Calculated properties

Si7C in Pm, As substituting for Si (site 2 of 7), 1 in 28 by GGA-PBEsol → substitutional energy 0.67 eV
hcp nickel in P63/mmc, substitutional Ga, 1 in 36 by r²SCAN → substitutional energy -0.92 eV
ZrIr3B4 in P63/m, C substituting for B (6-fold site), 1 in 16 by HSE → substitutional energy 2.69 eV
Pd5ZnBi in P4/mmm, P substituting for Bi, 1 in 4 by r²SCAN → substitutional energy -0.22 eV
In5N3P2 in Cm, Sn substituting for In (site 3 of 5), 1 in 15 by r²SCAN → substitutional energy 0.45 eV
Mg2SnZnO4 in Pm, Al substituting for Sn, 1 in 4 by LDA (remark: doubtful: it includes the strain energy of another functional's geometry) → substitutional energy -4.13 eV
Cu3NbSe3Te in R3m, Sb substituting for Te, 1 in 4 by PET-MAD-S 1.6 (machine-learned potential) → substitutional energy 1.24 eV
Pt3Ge2Si2 in P-1, In substituting for Ge, 1 in 10 by PET-MAD-S 1.6 (machine-learned potential) → substitutional energy 0.16 eV